Crystal, Symmetry, System, experiment, Method, Remark, Result
Si2GeSn, P3m1, "+3% uniaxial strain along [11-20], other dimensions held", -, LDA, -, D(E) averaged from about 0.2 eV below to about 0.2 eV above E_F 0.072 states/eV per atom; ΔE vs. the undeformed cell 7.673 meV atom⁻¹; uniaxial stress σ (positive in tension) 3.546 GPa
CrTaSe4, P-6m2, -, -, rev-vdW-DF2, "doubtful: a missing or small moment may come from starting with too little spin, or none", D(E) averaged from about 0.2 eV below to about 0.2 eV above E_F 0.473 states/eV per atom
GaAs, R-3m, -, "GaAs (zincblende, F-43m): bulk modulus = 75.4 GPa", PBEsol, -, incompressibility 64 GPa
Ga6P2As3Sb, Cm, -, -, r²SCAN+D3(BJ), doubtful: it includes the strain energy of another functional's geometry, ΔE_f -0.40 eV/atom
PtPdMn2, C2/m, -, -, PBEsol, not the ground state, average distance from the Mn site to its 12 nearest neighbors 2.737 Å
AlZnLiF6, P312, -, -, PET-MAD-S 1.6 (machine-learned potential), -, ΔE_f -3.31 eV/atom
CaSrO2, P-6m2, +1% uniaxial strain along [1-100], -, PBEsol, -, volume per atom 15.2 Å3/atom
AlBAs2, P-6m2, -, -, LDA, without LO-TO splitting, ω_max(Γ) 580 cm⁻¹